Cu2Ge4Sb5As (space group Cm); optB88-vdW; near-Fermi-level density of states (DOS, window half-width ≈ 0.4 eV): 0.184 states/eV per atom
NiPdO<sub>2</sub> (space group R-3m), (0001)-plane biaxial strain: +1%; DFT (LDA); near-Fermi-level density of states (DOS, window half-width ≈ 0.2 eV): 0.622 states/eV per atom; average electron speed at the Fermi level: 3.115 10⁵ m/s; strain energy: 1.880 meV per atom; average in-plane stress (σ<sub>xx</sub> + σ<sub>yy</sub>)/2 (tensile > 0): 3.254 GPa
tetragonal perovskite HfSrO<sub>3</sub>, (110)-plane biaxial strain: +0.75%; DFT (r2SCAN); unit cell dimension a: 5.753 angstrom; lattice parameter c: 8.356 angstrom; density ρ: 7.543 g/cc; mean NN distance: 2.190 angstrom; shortest bond length from O to its first coordination sphere: 2.071 angstrom; d<sub>max</sub> from O to its first coordination shell: 2.090 angstrom; vs experimental value: unstrained HfSrO3 (orthorhombic perovskite, Pnma): density 7.6 g/cm³
NiRhY<sub>2</sub> (space group P4/mmm); PET-OMat-S (machine-learned potential); volume: 20 Å³ per atom
Be2SeTe (space group P-4m2); hybrid DFT (HSE06); theoretical E<sub>g</sub>^dir: 2.650 eV
SnZrAl<sub>6</sub> (space group Amm2); PET-OMat-S (machine-learned potential); bulk modulus B: 75 GPa
Al<sub>3</sub>Cu<sub>2</sub>PtZr<sub>3</sub> (space group P-62m); MACE-MPA-0 (machine-learned potential); volume: 17 Å³ per atom
ZrTe (space group P-6m2), uniaxial strain ∥ [11-20]: +1.5%, transverse dimensions constant; hybrid DFT (HSE06); theoretical bandgap: 0.0 eV
D023 InPd<sub>3</sub>, (100)-plane biaxial strain: -2%; hybrid DFT (HSE06) (remark: without LO-TO splitting); top zone-centre optical mode: 212 cm⁻¹
AlGaInN<sub>3</sub> (space group P3m1), (11-20)-plane biaxial strain: -1%; PET-OMat-S (machine-learned potential); mean phonon thermal conductivity κ<sub>ph</sub> at a temperature of 300 K: 63.23 W/m-K; 300 K lattice thermal conductivity (LTC) transverse to the c axis: 73.40 W/m-K; c-axis component of the lattice thermal conductivity tensor at 300 K: 42.90 W/m-K; Tr(κ<sub>L</sub>)/3 at 300 K with zero isotopic mass variance: 64.95 W/m-K
rock-salt CaO (space group Fm-3m); hybrid DFT (HSE06); theoretical bandgap: 5.3 eV; vs experimental value: band gap 6.9 eV (direct, from optical data)
In2Al2P3Sb (space group R3m), +2% biaxial strain in the (11-20) plane, other dimensions held; DFT (r2SCAN); strain energy: 10.05 meV per atom; average in-plane stress (σ<sub>xx</sub> + σ<sub>yy</sub>)/2 (tensile > 0): 3.058 GPa
TiNb<sub>2</sub>SiC<sub>4</sub> (space group P3m1); DFT (PBEsol); near-Fermi-level density of states (DOS, window half-width ≈ 0.2 eV): 0.420 states/eV per atom
MgAgCl3 (space group R-3), +1.5% biaxial strain in the (0001) plane; r2SCAN0; theoretical E<sub>g</sub>^dir: 5.757 eV
Mn<sub>3</sub>CrMo<sub>2</sub> (space group R-3m), (0001)-plane biaxial strain: -0.5%; DFT (PBEsol); lowest zone-centre optic mode frequency (negative when imaginary): 141.7 cm⁻¹
Sr2AuBi (space group Fm-3m); TM; ΔE<sub>f</sub>: -0.8 eV atom⁻¹
beta-BeO, (001)-plane biaxial strain: -1.2%; LMBJ; theoretical E<sub>g</sub>^dir: 9.682 eV; vs experimental value: unstrained BeO (P63mc): band gap 10.4 eV
CaGe (space group Cmcm), (001) biaxial strain, ε<sub>∥</sub> = +3%, ε<sub>⊥</sub> = 0; hybrid DFT (HSE06); lowest zone-centre optic mode frequency (negative when imaginary): 70.61 cm⁻¹
BaSrNBr (space group R3m); PET-OMAD-S (machine-learned potential); arithmetic mean of the Voigt and Reuss shear moduli: 23.08 GPa; VRH Young's modulus: 58.51 GPa; elastic tensor component C<sub>11</sub>: 71.67 GPa; elastic tensor component C<sub>12</sub>: 28.52 GPa; elastic tensor component C<sub>13</sub>: 23.46 GPa; elastic tensor component C<sub>33</sub>: 83.76 GPa
ZnBa<sub>3</sub>O (space group Pm-3m), same cell size and shape as Ca<sub>3</sub>ZnO; DFT (r2SCAN); theoretical bandgap: 0.0 eV
Al<sub>5</sub>CuNbTi (space group P4/mmm); DFT (r2SCAN); unit cell dimension a: 3.800 angstrom; lattice parameter c: 8.562 angstrom; density ρ: 4.556 g/cc; mean NN distance: 2.687 angstrom
Cs2AgYCl6 (space group Fm-3m); DFT (r2SCAN); theoretical E<sub>g</sub>^dir: 4.673 eV
Mg<sub>3</sub>CdTe<sub>4</sub> (space group Pmm2); PET-OMat-S (machine-learned potential); bulk modulus B: 34 GPa
Be<sub>2</sub>MgS<sub>3</sub> (space group Cc); DFT (r2SCAN); ΔE<sub>f</sub>: -1.3 eV atom⁻¹